DFT results

Formula & Symmetry & Functional & Heat of formation [eV atom⁻¹] \\
\hline
wurtzite GeSi & P63mc & r2SCAN+rVV10 & 0.03 \\
Cu$_{2}$Pb$_{4}$Se$_{3}$S$_{2}$ & No. 12 & r²SCAN & -0.51 \\
BiSbS$_{3}$ & No. 11 & r²SCAN & -0.34 \\
Li4La3Pt4 & Immm & r²SCAN & -0.84 \\
CuAgF$_{5}$ & No. 2 & r²SCAN & -1.53 \\
Cu$_{3}$Ge & No. 139 & r²SCAN & 0.03 \\
Be$_{12}$SiB$_{6}$ & No. 8 & r²SCAN & -0.02 \\
HfPd$_{3}$Cs$_{2}$Te$_{6}$ & No. 166 & HSE & -0.84 \\
Au$_{3}$K$_{2}$RbP$_{2}$ & No. 166 & r2SCAN+rVV10 & -0.56 \\
Al$_{5}$Ga$_{2}$ & No. 12 & r²SCAN & 0.05 \\
KBe4As3 & P4/mmm & r²SCAN & -0.36 \\
Cs4GeTe4 & P-43n & r2SCAN+rVV10 & -1.02 \\